DFT-r2SCAN predicts that InAlP2 (P-4m2) at a substitutional C doping level of 1.4×10²¹/cm³ (12.5% of In positions) (chemically ordered alloy, neutral supercell dopants, host r2SCAN lattice constants, m site symmetry, SOC neglected) (remark: not checked against measurements; another form is close in energy, and other methods may prefer it) has a shift on doping of the lowest level into which the conduction band edge splits (minority spin) of -0.734 eV, a spectral weight of the lowest level into which the conduction band edge splits (minority spin) of 15 %, a shift on doping of the second-lowest level into which the conduction band edge splits (minority spin) of 0.039 eV, a spectral weight of the second-lowest level into which the conduction band edge splits (minority spin) of 44 %, a shift on doping of the third-lowest level into which the conduction band edge splits (minority spin) of 0.304 eV and a spectral weight of the third-lowest level into which the conduction band edge splits (minority spin) of 8 %. DFT-HSE06 gives the P_{Ge}–Al_{Ge} center in quartz-type GeO2 (charge +1, spin 1/2, about C1 symmetry, nucleus: Ge with 4 O at 1.72 to 1.75 Å, 3.48 Å from the atom with the most spin) (remark: HSE06, which gave the structure, may spread the hole too far; the isotropic part lacks core polarization) a principal ⁷³Ge hyperfine value (smallest in size) of 1.17 MHz, a principal ⁷³Ge hyperfine value (middle in size) of 1.33 MHz and a principal ⁷³Ge hyperfine value (largest in size) of 1.37 MHz.